Ta2O5(110) contacted by PtSe2(0001), lattice match 2 by r2SCAN+rVV10 with HSE06 band edges (remark: this method failed a lab check: a barrier's change between two metals on one substrate) => electron Schottky barrier 2.77 eV, hole Schottky barrier 1.92 eV